## β-Si3N4(0001) with 6.0 OH and 6.0 NH per nm², carrying the product of O-H* + Mo(NMe2)4 → O-Mo(NMe2)3* + HNMe2, H2 adsorbed, at a gas pressure of 10 Pa, in a 1.50 nm² simulation cell
transition-state theory on optB88-vdW//r2SCAN+rVV10 results
remark: not checked against measurements; a bond of the adsorbed molecule is much longer than in the gas; the precursor's own reaction is doubtful; the slab has a lower form
log₁₀ of the equilibrium fractional surface coverage of the undissociated molecule at 250 °C, reactions excluded: -12.1

## non-crystalline HfO2 with 6.7 surface OH groups per square nanometer, reaction C3H4F3S* + H* → CF3C2H4SH at a full inhibitor layer of CF3C2H4SH (bound by CF3C2H4SH + OH* → C3H4SF3* + H2O; 3.3 per nm²), lateral cell area: 1.19 nm²
transition-state theory on r2SCAN+rVV10 results
remark: this method missed its lab check on layers' densities and losses; one patch of a glass that a learned potential made
Arrhenius activation energy for product desorption into the gas phase at 250 °C: 1.30 eV
log10 of the product desorption prefactor in s⁻¹ (250 °C): 18.4
base-10 logarithm of the product desorption rate constant in s⁻¹ at 250 °C: 5.9

## Cu(111) (clean surface), reaction C8H20NSi* → CH2* + C7H18NSi* at a full inhibitor layer of butyl(dimethylamino)dimethylsilane (bound by SiMe2(nBu)(NMe2) → SiC8H20N* + ½ H2; 1.3 per nm²), lateral cell area: 1.48 nm²
transition-state theory on r2SCAN+rVV10 results
remark: this method missed its lab check on layers' densities and losses; an unconfirmed saddle; faster ways of decomposing weren't searched; other bonds change too; the product can fall back, so it assumes a further step that takes 1 s; the products may lie far above their lowest places; the saddle may be that of another motion; with estimated vibrations
log10 of the net rate per site in s⁻¹ at 150 °C, for this reaction in the absence of competing ones: -13.8
log10 of the net rate per site in s⁻¹ at 250 °C, for this reaction in the absence of competing ones: -11.2
log10 of the net rate per site in s⁻¹ at 350 °C, for this reaction in the absence of competing ones: -9.4
log10 of the net rate per site in s⁻¹ at 450 °C, for this reaction in the absence of competing ones: -8.1

## Pt(111) (clean surface), reaction MoCl5 → MoCl4* + Cl* at a full inhibitor layer of pyridine (bound by pyridine → C5H4N* + ½ H2; 4.2 per nm²), lateral cell area: 1.67 nm²
r2SCAN+rVV10 results
remark: not checked against measurements
apparent barrier (transition state vs. separated reactants): -1.30 eV
change in transition-state energy due to the inhibitor (inhibited − uninhibited, most favorable site on each): 1.80 eV

## SiOCH model surface of methylated a-SiO2 (2.8 Si-CH3/nm², 1.4 OH/nm²), reaction CCTBA → Co2(CO)5(C6H10)* + CO (CCTBA = dicobalt hexacarbonyl tert-butylacetylene) at a full inhibitor layer of (dimethylamino)trimethylsilane (bound by SiMe3(NMe2) + H* → SiC3H9* + C2H7N; 0.7 per nm²), at a gas pressure of 10 Pa, in a 1.45 nm² simulation cell
transition-state theory on rev-vdW-DF2//r2SCAN+rVV10 results
remark: not checked against measurements; its electronic state is in doubt; one patch of a glass that a learned potential made; the slab may have a lower form; with estimated vibrations
log10 of the backward rate constant (s⁻¹) at 250 °C: 7.4

## (2×2) oxygen-covered Ru(0001) surface (¼ ML in threefold hcp sites), tricarbonyl(trimethylenemethane)ruthenium adsorbed on a full inhibitor layer of aniline (bound by aniline → C6H6N* + ½ H2; 4.0 per nm²), lateral cell area: 1.76 nm²
transition-state theory on r2SCAN+rVV10 results
remark: not checked against measurements; with estimated vibrations
log10 of the rate coefficient for molecular desorption in s⁻¹ at 150 °C: 12.5

## TiN(100) (clean surface), reaction Co(CO)3(NO) → O* + C3CoNO3*, at a gas pressure of 10 Pa, in a 1.16 nm² simulation cell
transition-state theory on r2SCAN+rVV10 results
remark: this method missed its lab check on sticking probabilities; its electronic state is in doubt; other bonds change too
log10 of the backward rate constant (s⁻¹) at 250 °C: -1.6
log10 of the reactive uptake coefficient at 250 °C: 0.0

## a-MoO3 surface (4.1 OH nm⁻²) representing the native oxide of molybdenum, MoCl5 adsorbed on a full inhibitor layer of acetic acid (bound by AcOH + OH* → C2H3O2* + H2O; 4.1 per nm²), less one molecule per cell,, lateral cell area: 1.46 nm²
transition-state theory on HSE06-D3(BJ)//r2SCAN+rVV10 results
remark: not checked against measurements; a structure isn't fully relaxed; one patch of a glass that a learned potential made; the reference layer relaxed to a lower form; with estimated vibrations
Arrhenius desorption activation energy of the intact molecule at 400 °C: 0.72 eV
log10 of the rate coefficient for molecular desorption in s⁻¹ at 250 °C: 10.4
log10 of the rate coefficient for molecular desorption in s⁻¹ at 400 °C: 11.9
log10 of the rate coefficient for molecular desorption in s⁻¹ at 550 °C: 12.9

## non-crystalline Al2O3 with 7.2 surface OH groups per square nanometer, reaction [C6H6N]* + ZnEt2 → Et* + [C6H6N]ZnEt (ZnEt2 = diethylzinc) at a full inhibitor layer of aniline (bound by aniline + OH* → C6H6N* + H2O; 4.5 per nm²), lateral cell area: 1.11 nm²
optB88-vdW//r2SCAN+rVV10 results
remark: not checked against measurements; a higher saddle may lie on the way; one patch of a glass that a learned potential made; the slab has a lower form
apparent barrier (transition state vs. separated reactants): 2.15 eV
activation barrier from the adsorbed state: 2.74 eV

## hydroxyl-covered hexagonal La2O3(0001) (OH coverage 10.0 nm⁻²), reaction Hf(NMe2)4 → Hf(NMe2)3* + NMe2* (Hf(NMe2)4 = tetrakis(dimethylamido)hafnium), lateral cell area: 1.20 nm²
HSE06-D3(BJ)//r2SCAN+rVV10 results
remark: r2SCAN+rVV10 missed its lab check on barriers; a lower path may exist; the slab has a lower form; the surface has many forms, and lower ones may exist
apparent barrier (transition state vs. separated reactants): -1.03 eV

## dimerized (100) face of Si0.5Ge0.5 (2×1 reconstruction, every dimer atom singly H-terminated), reaction Ge-H* + MoCl5 → Ge-MoCl4* + HCl, lateral cell area: 1.22 nm²
HSE06-D3(BJ)//r2SCAN+rVV10 results
remark: r2SCAN+rVV10 missed its lab check on barriers; one random arrangement of the alloy
activation barrier from the adsorbed state: 0.49 eV
apparent barrier (transition state vs. separated reactants): -0.59 eV

## w-CoO(0001) with a bridging OH density of 5.7 × 10¹⁴ cm⁻² (Co native oxide model), reaction O-H* + Mo(NtBu)2(NMe2)2 → O-Mo(NtBu)2(NMe2)* + HNMe2 (Mo(NtBu)2(NMe2)2 = bis(tert-butylimido)bis(dimethylamido)molybdenum), lateral cell area: 1.40 nm²
optB88-vdW//r2SCAN+rVV10 results
remark: r2SCAN+rVV10 missed its lab check on barriers; this method nearly closes the oxide's gap
activation barrier from the adsorbed state: 0.23 eV
apparent barrier (transition state vs. separated reactants): -1.58 eV

## Si(100)-(2×1), with one H on each dimer atom, carrying the product of Si-H* + Ru(cymene)(chd) → Si-Ru(cymene)(chd·H)*, reaction Ru(cymene)(chd·H)* + H2 → Ru(chd·H)(H2)* + cymene (with further changes of bonds), at a gas pressure of 10 Pa, in a 1.18 nm² simulation cell
transition-state theory on optB88-vdW//r2SCAN+rVV10 results
remark: not checked against measurements; a lower path may exist; other bonds change too; the precursor's own reaction is doubtful; with estimated vibrations
log10 of the net rate per site in s⁻¹ at 150 °C, for this reaction in the absence of competing ones: -8.3
log10 of the net rate per site in s⁻¹ at 250 °C, for this reaction in the absence of competing ones: -5.9
log10 of the net rate per site in s⁻¹ at 350 °C, for this reaction in the absence of competing ones: -4.3
log10 of the net rate per site in s⁻¹ at 450 °C, for this reaction in the absence of competing ones: -3.1

## bare Co(0001), reaction HfCpCl3 → HfCl3* + C5H5* (HfCpCl3 = trichloro(cyclopentadienyl)hafnium), 0.84 nm² cell, gas at 10 Pa
transition-state theory on optB88-vdW//r2SCAN+rVV10 results
remark: r2SCAN+rVV10 missed its lab check on sticking probabilities; crowded by its periodic images; from a constrained structure, not a true saddle; the product can fall back, so it assumes a further step that takes 1 s; with estimated vibrations
log10 of the net rate per site in s⁻¹ at 150 °C, for this reaction in the absence of competing ones: 3.7
log10 of the net rate per site in s⁻¹ at 250 °C, for this reaction in the absence of competing ones: 4.0
log10 of the net rate per site in s⁻¹ at 350 °C, for this reaction in the absence of competing ones: 2.7
log10 of the net rate per site in s⁻¹ at 450 °C, for this reaction in the absence of competing ones: 0.5

## bare C54 TiSi2(001) surface, reaction Hf(NMe2)4 → Hf(NMe2)3* + NMe2* (Hf(NMe2)4 = tetrakis(dimethylamido)hafnium) at a full inhibitor layer of ethanol (bound by EtOH → C2H5O* + H*; 5.1 per nm²), less one molecule per cell,, at a gas pressure of 10 Pa, in a 1.57 nm² simulation cell
transition-state theory on rev-vdW-DF2//r2SCAN+rVV10 results
remark: not checked against measurements; a lower path may exist; from a constrained structure, not a true saddle; the product can fall back, so it assumes a further step that takes 1 s; the slab has a lower form; with estimated vibrations
log10 of the net rate per site in s⁻¹ at 150 °C, for this reaction in the absence of competing ones: -26.8
log10 of the net rate per site in s⁻¹ at 250 °C, for this reaction in the absence of competing ones: -25.3
log10 of the net rate per site in s⁻¹ at 350 °C, for this reaction in the absence of competing ones: -24.2

## Mo(110) (clean surface), reaction Ta(NtBu)(NMe2)3 → C10H26N4Ta* + H* (by C-H scission; Ta(NtBu)(NMe2)3 = (tert-butylimido)tris(dimethylamido)tantalum) at a full inhibitor layer of (dimethylamino)trimethylsilane (bound by SiMe3(NMe2) → SiC5H14N* + ½ H2; 2.0 per nm²), lateral cell area: 1.54 nm²
rev-vdW-DF2//r2SCAN+rVV10 results
remark: not checked against measurements; a product has no bond to the surface, and might desorb
reaction energy to the adsorbed products, relative to the separated reactants: 0.31 eV

## W(110) (clean surface), tetrakis(dimethylamido)hafnium adsorbed on a full inhibitor layer of phenol (bound by phenol → C6H5O* + ½ H2; 2.7 per nm²), less one molecule per cell,, lateral cell area: 1.48 nm²
r2SCAN+rVV10 results
remark: not checked against measurements; its electronic state is in doubt
E_ads of the molecule (negative = bound): -1.10 eV

## non-crystalline TiO2 with 4.1 surface OH groups per square nanometer, TiCl4 adsorbed on a full inhibitor layer of acetylacetone (enol) (bound by Hacac + OH* → C5H7O2* + H2O; 2.0 per nm²), lateral cell area: 1.46 nm²
HSE06-D3(BJ)//r2SCAN+rVV10 results
remark: not checked against measurements; one patch of a glass that a learned potential made
E_ads of the molecule (negative = bound): -1.44 eV

## Rh(111) (clean surface), reaction Ru(EtCp)2 → C14H17Ru* + H* (by C-H scission; Ru(EtCp)2 = bis(ethylcyclopentadienyl)ruthenium) at a full inhibitor layer of butanethiol (bound by BuSH → C4H9S* + ½ H2; 7.0 per nm²), less one molecule per cell,, lateral cell area: 0.99 nm²
r2SCAN+rVV10 results
remark: not checked against measurements; r2SCAN+rVV10's magnetism here may be an artefact; the reference layer relaxed to a lower form
reaction energy to the adsorbed products, relative to the separated reactants: 2.58 eV

## bare NiSi(010), in the setting Pnma, whose b is the shortest axis, reaction MoCl5 → MoCl4* + Cl* at a full inhibitor layer of butanethiol (bound by BuSH → C4H9S* + H*; 4.4 per nm²), less one molecule per cell,, 1.13 nm² cell, gas at 10 Pa
transition-state theory on rev-vdW-DF2//r2SCAN+rVV10 results
remark: not checked against measurements; an unconfirmed saddle; the product can fall back, so it assumes a further step that takes 1 s; the reference layer relaxed to a lower form; the slab has a lower form; with estimated vibrations
log10 of the net rate per site in s⁻¹ at 250 °C, for this reaction in the absence of competing ones: -1.7
log10 of the net rate per site in s⁻¹ at 400 °C, for this reaction in the absence of competing ones: -3.9
log10 of the net rate per site in s⁻¹ at 550 °C, for this reaction in the absence of competing ones: -5.7

## non-crystalline RuO2 skin on Ru(0001) carrying 3.8 OH groups per nm² (native oxide of ruthenium, modelled), tricarbonyl(trimethylenemethane)ruthenium adsorbed on a full inhibitor layer of pyridine (bound by pyridine → pyridine*; 1.9 per nm²), less one molecule per cell,, at a gas pressure of 10 Pa, in a 1.57 nm² simulation cell
transition-state theory on rev-vdW-DF2//r2SCAN+rVV10 results
remark: not checked against measurements; its electronic state is in doubt; one patch of a glass that a learned potential made; with estimated vibrations
log₁₀ of the equilibrium fractional surface coverage of the undissociated molecule at 250 °C, reactions excluded: -5.9

## amorphous WO3 slab with a surface OH density of 4.1 per nm², modeling the native oxide on tungsten, reaction O-H* + MoO2Cl2 → O-MoO2Cl* + HCl at a full inhibitor layer of trimethoxy(propyl)silane (bound by Si(nPr)(OMe)3 + H* → SiC5H13O2* + CH4O; 2.0 per nm²), less one molecule per cell,, lateral cell area: 1.46 nm²
ωB97M-V//r2SCAN+rVV10 results
remark: not checked against measurements; from a constrained structure, not a true saddle; one patch of a glass that a learned potential made
apparent barrier (transition state vs. separated reactants): -0.14 eV
activation barrier from the adsorbed state: 0.51 eV
change in transition-state energy due to the inhibitor (inhibited − uninhibited, most favorable site on each): 0.07 eV